DFT results

Compound; Space group; Theory; Result
Ca₂FeO₃Cl₂; C2/m, #12; r²SCAN+U; "maximum local magnetic moment 3.20 μB; μ_0M 0.00 T; energy gain of the FM state over the most stable alternative spin configuration -1 meV per magnetic atom"
PuFe₄P₁₂; Im3̄, #204; DFT (r2SCAN); "volumetric mass density 5.99 g/cc; energy of cohesion 4.24 eV/atom; density of states at the Fermi level 0.074 per eV per atom"
EuCu₄P₃; P4/mmm, #123; DFT (r2SCAN); net spin moment 0.83 μB/atom
ThCoSi₂; Cmcm, #63; DFT (r2SCAN); average volume per atom 17.2 Å³/atom
Ba2ZrSnO6; P4/mmm; DFT (r2SCAN); "volumetric mass density 6.65 g/cc; formation energy with respect to competing phases 16 meV atom⁻¹; energy of cohesion 6.05 eV/atom"
RbKSnS₂; Pnma, #62; r²SCAN+rVV10; net spin moment 0.00 μB/atom
Cs₂Ag₂TiS₄; P4₂/mcm, #132; r²SCAN+rVV10; bulk modulus B 30 GPa
KNa₂Sb; Fm3̄m, #225; DFT (r2SCAN); "volumetric mass density 2.99 g/cc; energy of cohesion 1.98 eV/atom"
Bi₃O₂Cl₂F₃; P1̄, #2; r²SCAN+rVV10; average volume per atom 17.3 Å³/atom
LaOsIrB2; C2/c; DFT (r2SCAN); formation energy from the elements -0.72 eV/atom
SiCO4; I-4; DFT (r2SCAN); "volumetric mass density 2.78 g/cc; formation energy with respect to competing phases 240 meV atom⁻¹; energy of cohesion 5.89 eV/atom"
Sn6SiO8; F-43m; DFT (r2SCAN); net spin moment 0.00 μB/atom